Zr3Mo2N6 (0001) surface (P-6m2)
functional: PET-MAD, on structures that it relaxed and DFT didn't
remark: on (0001), next to N
energy of H2O's fragments side by side by a learned potential, which relaxed the structures: -0.34 eV

Ti3Nb2N6 (P-3m1), (0001) surface
functional: PET-MAD, on structures that it relaxed and DFT didn't
remark: on (0001), O next to Nb, H to N
energy of H2O's fragments side by side by a learned potential, which relaxed the structures: -1.98 eV

CaZrP2 (R-3m), (10-14) surface
functional: PET-MAD, on structures that it relaxed and DFT didn't
remark: on (10−14), O next to Zr, H to P
energy of H2O's fragments side by side by a learned potential, which relaxed the structures: -0.67 eV

Co4Ni3Pt8 (1015) surface (I4/mmm)
functional: PET-MAD, on structures that it relaxed and DFT didn't
remark: on (1 0 15), O next to Co and Pt, H to Pt
energy of H2O's fragments side by side by a learned potential, which relaxed the structures: -0.25 eV

InVO2 (001) surface (C2/m)
functional: PET-MAD, on structures that it relaxed and DFT didn't
remark: on (001), next to In
energy of H2O's fragments side by side by a learned potential, which relaxed the structures: 0.55 eV

Rh5AgSn2 (I41/amd), (102) surface
functional: PET-MAD, on structures that it relaxed and DFT didn't
remark: on (102), O next to Rh and Sn, H to Rh
energy of H2O's fragments side by side by a learned potential, which relaxed the structures: -0.39 eV

rock-salt HfC (Fm-3m), (100) surface
functional: PET-MAD, on structures that it relaxed and DFT didn't
remark: on (100), O next to Hf, H to C
energy of H2O's fragments side by side by a learned potential, which relaxed the structures: -1.08 eV

FeCoAlSi (110) surface (F-43m)
functional: PET-MAD, on structures that it relaxed and DFT didn't
remark: on (110), O next to Al and Fe, H to Al, Co and Fe
energy of H2O's fragments side by side by a learned potential, which relaxed the structures: -0.93 eV